DFT results

We ran r2SCAN+U on alpha-nickel molybdate [C2/m] and found that its Ni phonon band center is 226 cm-1, its Mo phonon band center is 291 cm-1 and its O phonon band center is 457 cm-1.
We ran r2SCAN on Pb2K2Ge2O7 [P-3] and found that its K phonon band center is 120 cm-1, its Pb phonon band center is 90 cm-1, its Ge phonon band center is 294 cm-1 and its O phonon band center is 414 cm-1.
We ran r2SCAN on Mn2RuSi [F-43m] and found that its Mn phonon band center is 217 cm-1, its Ru phonon band center is 152 cm-1 and its Si phonon band center is 272 cm-1.
We ran r2SCAN on MnCo3Se4 [P-43m] and found that its Co phonon band center is 172 cm-1, its Mn phonon band center is 201 cm-1 and its Se phonon band center is 151 cm-1.